First-principles data

At the rVV10 level, a sheet of W₂CrMoO₁₂ (No. 8) (number of layers: 1) shows a cleavage energy Ecl of 0.44 J/m².
According to PBE+D3(BJ), a sheet of delta-CdI₂O₆ (2L) (remark: doubtful) has a cleavage energy Ecl of 0.85 J/m².
At the MACE-MPA-0+D3(BJ) (machine-learned potential) level, a sheet of PbZrS₂F₂ (No. 99) (3L) shows a cleavage energy Ecl of 1.13 J/m².
According to PET-MAD-S 1.6+D3(BJ) (machine-learned potential), a sheet of β-divanadium pentoxide (2L) has a cleavage energy Ecl of 0.35 J/m².
According to PBE+D3(BJ), a sheet of MoSeTe (No. 12) (2L) has a cleavage energy Ecl of 0.59 J/m².
At the PET-MAD-S 1.6+D3(BJ) (machine-learned potential) level, a sheet of InGaSeTe (No. 8) (2L) shows a cleavage energy Ecl of 0.29 J/m².
At the r²SCAN+rVV10 level, a sheet of Bi₄Sb₂STe₈ (No. 12) (2L) shows a cleavage energy Ecl of 0.29 J/m².
According to r²SCAN+D3(BJ), a sheet of TiPtSe₂Te₂ (No. 6) (number of layers: 1) has a cleavage energy Ecl of 0.43 J/m².
At the PET-OMat-S+D3(BJ) (machine-learned potential) level, a sheet of gallium monotelluride (GaTe) (No. 160) (2L) shows a cleavage energy Ecl of 0.31 J/m².
At the LDA level, a sheet of Li3AlGa2S6 (C2) (3 layers) (remark: doubtful: it includes the strain energy of another functional's geometry) shows a cleavage energy Ecl of 0.29 J/m².
According to rev-vdW-DF2, a sheet of MoReS4 (Cc) (2 layers) has a cleavage energy Ecl of 0.42 J/m².
At the LDA level, a sheet of BiSc3SeTe5 (Cm) (1 layer) shows a cleavage energy Ecl of 0.27 J/m².